r2SCAN+rVV10 gives C7H10F6O3 (P21) a heat of formation of -0.91 eV/atom.
r2SCAN+rVV10 predicts that trigonal Ca₂GeBr₆ (P-31m) has an in-plane electron effective mass m*ab of 1.3 m_e and an electron effective mass along c of 2.1 m_e.
HSE06 gives C6H16GeI2P2 (P-1) a calculated band-gap energy of 3.56 eV.
r²SCAN gives Y4Ir2Ga (R-3m) an yttrium 4d density of states at the Fermi energy per eV per yttrium atom of 0.49, an iridium 5d density of states at the Fermi energy per eV per iridium atom of 0.23, a gallium 4s density of states at the Fermi energy per eV per gallium atom of 0.064 and a gallium 4p density of states at the Fermi energy per eV per gallium atom of 0.57.
r²SCAN predicts that tetragonal Ba₂CuAu₄Ga₃ (P-4m2) has a Ba 5p electron count per atom (filled states) of 6.0, a barium 5p band centre (filled states only, Fermi level at zero) of -13.58 eV, a Cu 3d electron count per atom (filled states) of 9.8, a copper 3d band centre (filled states only, Fermi level at zero) of -2.35 eV, an Au 5d electron count per atom (filled states) of 9.6 and a gold 5d band centre (filled states only, Fermi level at zero) of -4.90 eV.
r2SCAN+rVV10 shifted to the HSE06 gap gives K2ErPuTe4 (P2/m) a n (λ = 589 nm, E nearly ⊥ ab) of 2.42, a refractive index at 589 nm in a direction 6° from the a axis of 2.81 and an index of refraction for b-polarized light (589 nm) of 2.82.
r²SCAN predicts that BaGeF6 (R-3m) has a shear elastic modulus of 27.6 GPa, a modulus of elasticity in tension of 71.9 GPa, a Poisson coefficient of 0.30, a mass per unit volume of 4.87 g/cm³, a bulk modulus B of 59.8 GPa and an elastic anisotropy (universal index) of 0.64. In experiments on it, the density is 4.56 g/cm³.
r²SCAN predicts that BaCa2LaNi (P4/mmm) has a shortest La–Ni distance of 2.67 Å, a shortest Ca–Ni distance of 2.95 Å and a shortest Ba–Ca distance of 3.98 Å.
r²SCAN gives cubic Nb₆GaSb (Pm-3) a Nb 4d electron count per atom (filled states) of 4.3, a niobium 4d band centre (filled states only, Fermi level at zero) of -1.80 eV, a Ga 4s electron count per atom (filled states) of 1.0, a gallium 4s band centre (filled states only, Fermi level at zero) of -6.90 eV, a Ga 4p electron count per atom (filled states) of 2.4 and a gallium 4p band centre (filled states only, Fermi level at zero) of -2.41 eV.
r²SCAN gives HgIn2F2 (I4/mmm) a real part of the relative permittivity at 633 nm of 19 and an imaginary part of the dielectric constant at a wavelength of 633 nm of 10.
r²SCAN gives the 119Sn nuclear gamma resonance (NGR) spectrum of orthorhombic Sc₄In₃Sn (Pmm2) a Sn Mössbauer isomer shift with respect to CaSnO₃ or SnO₂ of 1.84 mm/s, a quadrupolar splitting for Sn of 0.68 mm/s, an electric field gradient Vzz at Sn of -8.12 ×10²¹ V/m² and an asymmetry parameter of the electric field gradient at Sn of 0.23.
r²SCAN gives trigonal Hf₁₀Ge₇ (P-31m) a real part of the relative permittivity at 633 nm of 5.2 and an imaginary part of the dielectric constant at a wavelength of 633 nm of 17.